Calculated properties

When one impact of a neutral 15 eV Ar atom on chlorinated monoclinic HfO2(-111), with 2.3 terminal Cl and 6.9 bridging Cl per nm² (incident along the normal, aimed at a point 0.1 Å from the highest atom, which is Cl, on a line that passes 0.07 Å from Cl 2.1 Å above the top and 0.70 Å from Hf 0.2 Å below the top, slab at 0 K, depths below the host's highest atom, negative above it) is calculated with r²SCAN molecular dynamics (remark: the total energy wasn't well conserved; one trajectory, not a mean), the increase in potential energy at t = 1.3 fs is 0.00 eV, the increase in potential energy at t = 8.9 fs is 0.09 eV, the increase in potential energy at t = 16.6 fs is 1.14 eV, the increase in potential energy at t = 26.1 fs is 6.82 eV, the increase in potential energy at t = 29.8 fs is 7.93 eV and the increase in potential energy at t = 64.9 fs is 4.75 eV.
When the recoil ejection of Si from the surface of (2×1)-reconstructed silicon (100) surface with one chlorine atom bonded to each dimer atom (θ = 0° kick along the outward normal to Si, 13.44 eV, anchored by 4 Si-Si bonds, 3.15 Å below the highest atom, 1.18 nm² cell, 0 K, single trajectory) is calculated with r²SCAN molecular dynamics, the increase in potential energy at t = 203.5 fs is 11.37 eV.